Computed values

We ran WC on MgAs₄O₈ [#2] (remark: doubtful) and found that its hole mass (harmonic mean over directions) is 1.456 m_e.
When ordered Pt₂CdIn₀.₅Ga₀.₅ [#123] is calculated with PBEsol, the calculated band gap is 0.00 eV.
We ran PBEsol on YTaN₂O [#99] (remark: doubtful: it relaxed to a cell whose proportions differ from the given one's by over 8%) and found that its volume is 13.3 Å³ per atom.
When Cr₄NiGaS₈ [#216] is calculated with PBEsol, the density of states within about 0.4 eV of the Fermi level is 0.439 states/eV per atom, the spin polarisation near the Fermi level is 58.18 %, the shear modulus (Hill average) is 20.22 GPa, the Young's modulus (Hill average) is 56.69 GPa, the elastic constant C11 is 139.1 GPa and the elastic constant C12 is 74.58 GPa.